Computed values

| compound | system | method | remark | 1σ scatter in ΔE_B(O 1s) over 31 sites [eV] |
|---|---|---|---|---|
| amorphous InGaZnO4 of low density (5.24 g/cm³) | hydroxyl's O at interstitial H (charge +1) | r²SCAN ΔSCF | a learned potential made the glass; some sites aren't minima in HSE06; some sites include a lasting rearrangement of the glass | 0.45 |